indium gallium oxide (amorphous, 1 In per 1 Ga), O atom (bonded to 3 Ga; 3.34 Å from the defect) at an O vacancy holding two H (charge +2; as one H on metal and a hydroxyl; the missing O was bonded to 1 In and 2 Ga; nearest metals In at 2.0 Å, Ga at 2.2 Å, Ga at 2.2 Å, Ga at 3.2 Å and In at 3.3 Å) by r2SCAN meta-GGA (remark: such values missed their lab check; a learned potential made the glass; the structure isn't a minimum in HSE06) => ¹⁷O quadrupole coupling C_Q (eQV_zz/h) 5.99 MHz, EFG asymmetry parameter η 0.39
V_O–2H complex near the interface of a-HfO$_2$ on a-In$_3$GaZn$_2$O$_8$, 0.5 angstroms inside the In$_3$GaZn$_2$O$_8$ (amorphous) from interface 2 by r2SCAN meta-GGA (remark: one site in one model; one charge is only metastable; the glass itself may hold the carrier; the passivant doesn't stay bonded at the defect; the defect moves or rebonds away from this site; its depth differs with its charge; the same calculation in HSE06 missed its lab check) => E(+4/+2) − E$_V$, with E$_V$ of amorphous In$_3$GaZn$_2$O$_8$ 1.31 eV
vacancy-compensated Mg-doped Pca2₁ Hf$_{0.5}$Zr$_{0.5}$O$_2$, Mg on 3.12% of cation sites and vacancies on 1.56% of O sites, Zr$_{16}$Hf$_{15}$MgO$_{63}$ SQS supercell, one configuration, matched to the polar phase's (001) plane at -1% biaxial strain, own lowest-energy orientation by r²SCAN+rVV10 => V per cation 33.05 Å³, mean of the two in-plane normal stresses (positive in tension) -4.7 GPa
hydrogen-passivated Ge(100)-2×1 surface with one hydrogen atom on each dimer atom, etch step (*Ge)2(*GeH)GeF + HF(g) + H2O(g) → (*Ge)(*GeH)GeF2 + *GeH + H2O(g) (HF breaking the Ge-Ge back bond, with H2O as the proton's relay), cell area 1.28 nm² by transition-state theory on rev-vdW-DF2//r²SCAN+rVV10 (remark: r2SCAN+rVV10 missed its lab check on barriers) => log10 of the elementary-step rate constant in s⁻¹ from the adsorbed state at T = 25 °C -11.5, log10 of the elementary-step rate constant in s⁻¹ from the adsorbed state at T = 250 °C -1.1, log10 of the elementary-step rate constant in s⁻¹ from the adsorbed state at T = 600 °C 4.4
gaseous P(iBu)Cl2 by PBE0-D3(BJ) => dipole moment 2.53 D, HOMO energy level -7.34 eV, calculated energy difference between the LUMO and the HOMO 6.42 eV, E$_{ZPVE}$ 331.3 kJ/mol, S° at T = 298 K 409 J/(mol K), harmonic wavenumber of the strongest infrared band 515 cm^-1
non-crystalline SiCN hydrogenated to 21 at.% H (cell formula Si$_{46}$N$_{32}$C$_{26}$H$_{28}$), one CO molecule, single-cell bottleneck, center-to-nearest-atom distance 1.66 Å in the pristine glass, closest approach 1.96 Å between C and H by r²SCAN+rVV10 (remark: not checked against measurements; the glass is a bond-switching model; for the intact gas, which may also react with the glass; the gas reacts beyond the saddle) => permeation barrier (highest point on the lowest-barrier path through the glass, relative to the free gas) 1.38 eV, E$_a$ for diffusion (highest transition state on the easiest route through the glass vs. the most stable site) 1.70 eV, ZPE correction to the permeation barrier 0.06 eV
dissociation of CHC* into C2* and H* on Si-terminated hexagonal MoSi$_2$(10$\bar{1}$1) by optB88-vdW//rev-vdW-DF2 (remark: the same calculation in rev-vdW-DF2 missed its lab check; the barrier may be too low, as DFT didn't follow the whole path) => activation barrier relative to the adsorbed reactant 1.80 eV
monoclinic HfO2 (space group P21/c), Sn on Hf's site, net spin 0 μB at charge 0 and 1 μB at charge -1 by HSE06 hybrid DFT (remark: one charge is never the lowest (negative U)) => mass-weighted displacement ΔQ between charge states 0 and -1 2.03 amu^½ Å, peak atomic displacement for the 0/-1 charge-state pair 0.19 angstrom